We ran HSE06 hybrid DFT on the neutral point defect Sn$_\text{Cu}$ in Sn$_{2}$CuPd (P-3m1, trigonal) (supercell size: 36 atoms) and found that its mean density of states in a window of roughly ±0.4 eV centred on E$_{F}$ is 0.289 states/eV per atom. We ran rev-vdW-DF2 on the point defect Zr$_\text{Hf}$ (site 1 of 2) in NbTiHf$_{2}$Si$_{8}$ (Pm, monoclinic) (1/4 substitution) and found that its mean density of states in a window of roughly ±0.4 eV centred on E$_{F}$ is 0.365 states/eV per atom. When Mo$_{5}$W$_{2}$Ta (P4$_{2}$/mmc, tetragonal) is calculated with MS1, the mean density of states in a window of roughly ±0.4 eV centred on E$_{F}$ is 0.463 states/eV per atom. When the neutral point defect H$_\text{i}$ in ScLa$_{3}$O (Pm-3m, cubic) (supercell size: 35 atoms) is calculated with DFT (PBEsol), the mean density of states in a window of roughly ±0.4 eV centred on E$_{F}$ is 0.957 states/eV per atom. We ran HISS on ZrMo2SiC4 (P3m1) and found that its mean density of states in a window of roughly ±0.4 eV centred on E$_{F}$ is 0.222 states/eV per atom. We ran BEEF-vdW on AlInBSb$_{3}$ (Cm, monoclinic) and found that its mean density of states in a window of roughly ±0.4 eV centred on E$_{F}$ is 0.070 states/eV per atom. When the point defect Ag$_\text{Zr}$ in rocksalt ZrN (1/27 substitution) is calculated with DFT (PBEsol), the mean density of states in a window of roughly ±0.4 eV centred on E$_{F}$ is 0.290 states/eV per atom. We ran HSE03+SOC on the point defect Rh$_\text{Pt}$ in Sn$_{3}$Pt$_{2}$ (P6$_{3}$/mmc, hexagonal) (dopant: Rh, 25%) and found that its mean density of states in a window of roughly ±0.4 eV centred on E$_{F}$ is 0.275 states/eV per atom. We ran SCAN on the point defect Ga$_\text{Al}$ (next to 11 Al and 1 Ge) in Al$_{8}$Ge (I4/mmm, tetragonal) (1/24 substitution) and found that its mean density of states in a window of roughly ±0.4 eV centred on E$_{F}$ is 0.415 states/eV per atom. We ran DFT (PBEsol) on the point defect Ni$_\text{Ag}$ in hcp Ag (1/36 substitution) and found that its mean density of states in a window of roughly ±0.4 eV centred on E$_{F}$ is 0.351 states/eV per atom. When PdBr$_{2}$ (P4$_{2}$/mnm, tetragonal) is calculated with DFT-LDA, the mean density of states in a window of roughly ±0.4 eV centred on E$_{F}$ is 0.506 states/eV per atom. We ran r2SCAN meta-GGA on Sc$_{4}$TeS$_{3}$Se (P-1, triclinic) and found that its mean density of states in a window of roughly ±0.4 eV centred on E$_{F}$ is 0.440 states/eV per atom and its energy relative to the composition-weighted average of Sc$_{4}$Te$_{4}$Se and Sc$_{4}$S$_{4}$Se in their C2/m forms is 11.92 meV/atom. We ran HSE03 on P substituting for O in Lu5Sn3O (Fmmm) (1 in 4) and found that its mean density of states in a window of roughly ±0.4 eV centred on E$_{F}$ is 0.504 states/eV per atom. When the neutral point defect H$_\text{i}$ in GaFeMnCr (F-43m, cubic) (supercell size: 32 atoms) is calculated with DFT (PBEsol), the mean density of states in a window of roughly ±0.4 eV centred on E$_{F}$ is 0.954 states/eV per atom. When V$_{2}$W$_{2}$S$_{5}$Se$_{3}$ (P3m1, trigonal) is calculated with r2SCAN meta-GGA, the mean density of states in a window of roughly ±0.4 eV centred on E$_{F}$ is 0.168 states/eV per atom, the spin polarisation of the electronic states near the Fermi level is -43.18 % and the maximum local spin moment is 0.974 Bohr magnetons. We ran HSEsol on the neutral point defect V$_\text{Sc}$ in In$_{5}$PdSc (P4/mmm, tetragonal) (supercell size: 28 atoms) and found that its mean density of states in a window of roughly ±0.4 eV centred on E$_{F}$ is 0.297 states/eV per atom. We ran r2SCAN+rVV10+SOC on the point defect Mo$_\text{Ru}$ (site 2 of 3) in Al$_{6}$NiRu$_{5}$ (P4/mmm, tetragonal) (1/20 substitution) and found that its mean density of states in a window of roughly ±0.4 eV centred on E$_{F}$ is 0.565 states/eV per atom. When the neutral point defect V$_\text{Mo}$ (3-fold site) in Al$_{2}$Mo$_{3}$Ta$_{3}$C$_{4}$ (P-3m1, trigonal) (supercell size: 48 atoms) is calculated with r2SCAN meta-GGA, the mean density of states in a window of roughly ±0.4 eV centred on E$_{F}$ is 0.389 states/eV per atom. We ran HISS on Al$_{6}$CuPt$_{3}$ (P3m1, trigonal) and found that its mean density of states in a window of roughly ±0.4 eV centred on E$_{F}$ is 0.146 states/eV per atom. When the point defect W$_\text{Mo}$ in RuMoNb$_{2}$ (Fm-3m, cubic) (1/8 substitution) is calculated with rMS-RPBEl, the mean density of states in a window of roughly ±0.4 eV centred on E$_{F}$ is 0.484 states/eV per atom. When a neutral H interstitial in MoNiB2 (P21/m) (32-atom cell) is calculated with DFT-LDA, the mean density of states in a window of roughly ±0.4 eV centred on E$_{F}$ is 0.286 states/eV per atom. We ran r2SCAN meta-GGA on Tl$_{2}$Pd$_{3}$S$_{2}$ (R-3m, rhombohedral) and found that its mean density of states in a window of roughly ±0.4 eV centred on E$_{F}$ is 0.510 states/eV per atom. When the neutral point defect V$_\text{Ra}$ in AgRaLiAs$_{2}$ (I-4m2, tetragonal) (supercell size: 25 atoms) is calculated with HSE06 hybrid DFT, the mean density of states in a window of roughly ±0.4 eV centred on E$_{F}$ is 0.216 states/eV per atom. We ran DFT (PBEsol) on the point defect Te$_\text{Br}$ (site 2 of 2) in TaRb$_{2}$F$_{2}$Br$_{4}$ (C2/m, monoclinic) (1/16 substitution) and found that its mean density of states in a window of roughly ±0.4 eV centred on E$_{F}$ is 0.266 states/eV per atom. We ran SOGGA on In$_{3}$Ni$_{2}$ (P-3m1, trigonal) and found that its mean density of states in a window of roughly ±0.4 eV centred on E$_{F}$ is 0.346 states/eV per atom. We ran DFT (PBEsol) on a neutral Ti-on-In antisite in Hf9TiIn2 (P4/mmm) (24-atom cell) and found that its mean density of states in a window of roughly ±0.4 eV centred on E$_{F}$ is 1.181 states/eV per atom. We ran DFT (PBEsol) on the point defect Pb$_\text{Al}$ (site 2 of 3) in Al$_{6}$Cu$_{6}$Ti (C2/m, monoclinic) (1/12 substitution) and found that its mean density of states in a window of roughly ±0.4 eV centred on E$_{F}$ is 0.319 states/eV per atom. We ran vdW-DF3-opt1 on the point defect Te$_\text{Sb}$ (site 2 of 2) in Zn$_{3}$Sb$_{2}$ (P-1, triclinic) (1/12 substitution) and found that its mean density of states in a window of roughly ±0.4 eV centred on E$_{F}$ is 0.178 states/eV per atom. We ran BEEF-vdW on IrPt4Pd3 (C2/m) and found that its mean density of states in a window of roughly ±0.4 eV centred on E$_{F}$ is 1.478 states/eV per atom. When the point defect Mo$_\text{W}$ (site 2 of 2) in W$_{3}$Ta$_{2}$C$_{5}$ (Cm, monoclinic) (1/9 substitution) is calculated with WC, the mean density of states in a window of roughly ±0.4 eV centred on E$_{F}$ is 0.500 states/eV per atom. We ran DFT-LDA on SnIn (Pmmn, orthorhombic) and found that its mean density of states in a window of roughly ±0.4 eV centred on E$_{F}$ is 0.467 states/eV per atom. We ran HSE06 hybrid DFT on AlPtTi (P6$_{3}$/mmc, hexagonal) and found that its mean density of states in a window of roughly ±0.4 eV centred on E$_{F}$ is 0.509 states/eV per atom.